Calculated properties

Q: What does binary-encounter-Bethe (BEB) theory on G0W0 levels//ωB97X-D3(BJ) give for gaseous AlCl3(SMe2) (name: trichloro(dimethyl sulfide)aluminium) (remark: not checked against measurements)?
A: The total electron-impact ionization cross section at 12 eV is 0.356 Å², the total electron-impact ionization cross section at 15 eV is 3.17 Å², the total electron-impact ionization cross section at 20 eV is 8.67 Å², the total electron-impact ionization cross section at 30 eV is 16.2 Å², the total electron-impact ionization cross section at 50 eV is 21.8 Å² and the total electron-impact ionization cross section at 70 eV is 22.6 Å².

Q: What does binary-encounter-Bethe (BEB) theory on G0W0 levels//ωB97X-D3(BJ) give for gaseous NbCl5(NCMe) (name: (acetonitrile)pentachloroniobium) (remark: not checked against measurements)?
A: The total electron-impact ionization cross section at 12 eV is 0.919 Å², the total electron-impact ionization cross section at 15 eV is 4.81 Å², the total electron-impact ionization cross section at 20 eV is 11.8 Å², the total electron-impact ionization cross section at 30 eV is 21.0 Å², the total electron-impact ionization cross section at 50 eV is 28.0 Å² and the total electron-impact ionization cross section at 70 eV is 29.1 Å².

Task: estimate the binary-encounter-Bethe (BEB) theory on Hartree-Fock orbitals with an ωB97M-V threshold result for gaseous Sc(OAc)3 (name: tris(acetato)scandium) (remark: not checked against measurements).
Answer: total electron-impact ionization cross section at 12 eV 0.240 Å², total electron-impact ionization cross section at 15 eV 1.38 Å², total electron-impact ionization cross section at 20 eV 5.26 Å², total electron-impact ionization cross section at 30 eV 12.6 Å², total electron-impact ionization cross section at 50 eV 19.9 Å² and total electron-impact ionization cross section at 70 eV 22.4 Å²

Task: estimate the binary-encounter-Bethe (BEB) theory on Hartree-Fock orbitals with an ωB97M-V threshold result for gaseous SiMe3(CF3) (name: trimethyl(trifluoromethyl)silane) (remark: not checked against measurements).
Answer: total electron-impact ionization cross section at 12 eV 0.0652 Å² and total electron-impact ionization cross section at 15 eV 0.744 Å²

Task: estimate the binary-encounter-Bethe (BEB) theory on G0W0 levels//ωB97X-D3(BJ) result for gaseous ZnBr2 (name: zinc dibromide) (remark: not checked against measurements).
Answer: total electron-impact ionization cross section at 12 eV 0.414 Å², total electron-impact ionization cross section at 15 eV 2.31 Å², total electron-impact ionization cross section at 20 eV 5.01 Å², total electron-impact ionization cross section at 30 eV 8.38 Å², total electron-impact ionization cross section at 50 eV 10.8 Å² and total electron-impact ionization cross section at 70 eV 11.1 Å²

Q: What does binary-encounter-Bethe (BEB) theory on G0W0 levels//ωB97X-D3(BJ) give for gaseous Si(CH2SiMe3)F3 (name: trifluoro(trimethylsilylmethyl)silane) (remark: not checked against measurements)?
A: The total electron-impact ionization cross section at 12 eV is 0.235 Å², the total electron-impact ionization cross section at 15 eV is 1.52 Å², the total electron-impact ionization cross section at 20 eV is 5.74 Å², the total electron-impact ionization cross section at 30 eV is 12.6 Å², the total electron-impact ionization cross section at 50 eV is 18.7 Å² and the total electron-impact ionization cross section at 70 eV is 20.3 Å².

Task: estimate the binary-encounter-Bethe (BEB) theory on G0W0 levels//ωB97X-D3(BJ) result for gaseous BuPO3H2 (name: butylphosphonic acid) (remark: not checked against measurements).
Answer: total electron-impact ionization cross section at 12 eV 0.127 Å², total electron-impact ionization cross section at 15 eV 1.65 Å², total electron-impact ionization cross section at 20 eV 5.66 Å², total electron-impact ionization cross section at 30 eV 12.0 Å², total electron-impact ionization cross section at 50 eV 17.8 Å² and total electron-impact ionization cross section at 70 eV 19.3 Å²

Task: estimate the binary-encounter-Bethe (BEB) theory on G0W0 levels//ωB97X-D3(BJ) result for gaseous GaH2Br (name: bromodihydridogallium) (remark: not checked against measurements).
Answer: total electron-impact ionization cross section at 12 eV 0.372 Å², total electron-impact ionization cross section at 15 eV 1.78 Å², total electron-impact ionization cross section at 20 eV 3.88 Å², total electron-impact ionization cross section at 30 eV 6.35 Å², total electron-impact ionization cross section at 50 eV 8.04 Å² and total electron-impact ionization cross section at 70 eV 8.20 Å²

Q: What does binary-encounter-Bethe (BEB) theory on G0W0 levels//ωB97X-D3(BJ) give for gaseous NbF5(py) (name: pentafluoro(pyridine)niobium) (remark: not checked against measurements)?
A: The total electron-impact ionization cross section at 12 eV is 0.181 Å², the total electron-impact ionization cross section at 15 eV is 1.14 Å², the total electron-impact ionization cross section at 20 eV is 5.02 Å², the total electron-impact ionization cross section at 30 eV is 11.9 Å², the total electron-impact ionization cross section at 50 eV is 18.7 Å² and the total electron-impact ionization cross section at 70 eV is 21.2 Å².

Q: What does binary-encounter-Bethe (BEB) theory on G0W0 levels//ωB97X-D3(BJ) give for gaseous RuO3F (name: fluorotrioxoruthenium) (remark: not checked against measurements)?
A: The total electron-impact ionization cross section at 12 eV is 0.0363 Å², the total electron-impact ionization cross section at 15 eV is 0.449 Å², the total electron-impact ionization cross section at 20 eV is 2.13 Å², the total electron-impact ionization cross section at 30 eV is 5.12 Å², the total electron-impact ionization cross section at 50 eV is 8.22 Å² and the total electron-impact ionization cross section at 70 eV is 9.40 Å².

Q: What does binary-encounter-Bethe (BEB) theory on G0W0 levels//ωB97X-D3(BJ) give for gaseous AsCl2(OiPr) (name: dichloro(isopropoxy)arsine) (remark: not checked against measurements)?
A: The total electron-impact ionization cross section at 12 eV is 0.334 Å², the total electron-impact ionization cross section at 15 eV is 2.56 Å², the total electron-impact ionization cross section at 20 eV is 7.32 Å², the total electron-impact ionization cross section at 30 eV is 14.1 Å², the total electron-impact ionization cross section at 50 eV is 19.6 Å² and the total electron-impact ionization cross section at 70 eV is 20.6 Å².

Task: estimate the binary-encounter-Bethe (BEB) theory on G0W0 levels//ωB97X-D3(BJ) result for gaseous TiCl3(dmae) (name: trichloro(2-dimethylaminoethoxo)titanium) (remark: not checked against measurements).
Answer: total electron-impact ionization cross section at 12 eV 0.674 Å², total electron-impact ionization cross section at 15 eV 4.03 Å², total electron-impact ionization cross section at 20 eV 10.5 Å², total electron-impact ionization cross section at 30 eV 19.7 Å², total electron-impact ionization cross section at 50 eV 27.3 Å² and total electron-impact ionization cross section at 70 eV 29.0 Å²